PBE+D3(BJ) gives Bi$_4$SeS$_4$Te [Cm] a theoretical band gap E$_g$ of 0.39 eV.
HSE06@PBE gives Ag3LiS2 [Ibam] a theoretical band gap E$_g$ of 2.38 eV.